Calculated properties

We ran DFT-PBEsol on intermetallic ErAuAg (space group I4mm) and found that its formation energy from the elements is -0.60 eV/atom. When hafnium lead carbide (Hf2Pb2C) (space group R-3m) is calculated with DFT-PBEsol, the formation energy from the elements is -0.47 eV/atom. When SC16 gallium(III) arsenide is calculated with DFT-HSE06, the formation energy from the elements is -0.30 eV/atom. Measurements on GaAs (F-43m) find a formation enthalpy of -71 kJ/mol (298 K). We ran mBEEF on intermetallic Ca3Ag4In2 (space group C2/m) (remark: doubtful: it includes the strain energy of another functional's geometry) and found that its formation energy from the elements is -0.43 eV/atom. When intermetallic Pt3AgCu4 (space group Pmm2) is calculated with DFT-PBEsol, the formation energy from the elements is -0.06 eV/atom. When intermetallic Mg2Sc2Pd3Pt9 (space group Cm) (Cm order with 33% unlike pairs) is calculated with BEEF-vdW (remark: doubtful: it includes the strain energy of another functional's geometry), the formation energy from the elements is -0.74 eV/atom. When In2BNP2 (space group Cm) is calculated with DFT-PBEsol, the formation energy from the elements is -0.10 eV/atom. When CrZn12 (space group Im-3) is calculated with PET-OMat-S (machine-learned potential) (remark: not the ground state), the formation energy from the elements is 0.07 eV/atom. We ran DFT-HSE06 on potassium tantalum niobium oxide (K2TaNbO6) (space group Imm2) and found that its formation energy from the elements is -2.71 eV/atom. When platinum selenide (Pt3Se) (space group Cmcm) is calculated with vdW-DF2 (remark: doubtful: it includes the strain energy of another functional's geometry), the formation energy from the elements is 0.42 eV/atom. When ScMnGe (space group Pnma) is calculated with DFT-PBEsol, the formation energy from the elements is -0.59 eV/atom. We ran DFT-r2SCAN on intermetallic FeAu8 (space group I4/mmm) (remark: doubtful: it includes the strain energy of another functional's geometry) and found that its formation energy from the elements is 0.06 eV/atom.